Calculated properties

EV93 run on SbGaF6 in No. 148 (remark: doubtful) finished: me* = 0.87 m_0
DFT (PBEsol) run on Na2TaSBr5 in No. 107 (remark: doubtful) finished: me* = 0.88 m_0
LDA (VWN) run on SrMgBr2 in No. 166 finished: me* = 0.39 m_0
GFN1-xTB (tight binding) run on B4PN3 in No. 44 finished: me* = 0.83 m_0
optB88-vdW run on GeIBr2 in No. 12 (remark: doubtful) finished: me* = 1.15 m_0
DFT (PBEsol) run on Cd2HgBe2Te5 in No. 160 finished: me* = 0.09 m_0
OFR2 run on Cd2ZnHgTe4 in Pm finished: me* = 0.06 m_0
optPBE-vdW run on MgZn5S4Se2 in No. 156 finished: me* = 0.16 m_0
GLLB-SC run on CaZrH6 in No. 225 finished: me* = 1.27 m_0
TASK run on BiSb3S2Te4 in No. 160 finished: me* = 0.23 m_0
r2SCAN meta-GGA run on ordered Sc0.5In0.5N in No. 31 finished: me* = 0.35 m_0
r2SCAN meta-GGA run on ordered Al0.5In0.5P0.5As0.25Sb0.25 in No. 1 finished: me* = 0.14 m_0
BEEF-vdW run on ordered SrS0.8Te0.2 in No. 87 (remark: doubtful) finished: me* = 0.44 m_0
SCAN+rVV10 run on YAgS2 in No. 113 finished: me* = 0.46 m_0
DFT (PBEsol) run on B5N4As in I-4 (remark: doubtful) finished: me* = 0.34 m_0
DFT (PBEsol) run on CaTaNO2 in No. 99 finished: me* = 0.52 m_0
r2SCAN meta-GGA run on Al3PAs2 in No. 156 finished: me* = 0.32 m_0
DFT (PBEsol) run on Ba4H4At3Br in I4mm finished: me* = 0.49 m_0
r2SCAN meta-GGA run on ordered RbKSe0.75S0.25 in No. 6 finished: me* = 0.30 m_0
DFT (PBEsol) run on ordered Cd0.6Zn0.4S0.8Te0.2 in No. 160 (remark: doubtful: the gap is so narrow that the bands may be inverted) finished: me* = 0.10 m_0
r2SCAN meta-GGA run on YInOSe2 in No. 129 (remark: doubtful) finished: me* = 0.23 m_0
DFT (PBEsol) run on Al4BNP4 in R3m (remark: doubtful) finished: me* = 0.23 m_0
optPBE-vdW run on ordered Na0.5Li1.5BeTe2 in No. 8 finished: me* = 0.73 m_0
DFT-LDA run on RbCdClBr2 in No. 11 finished: me* = 0.33 m_0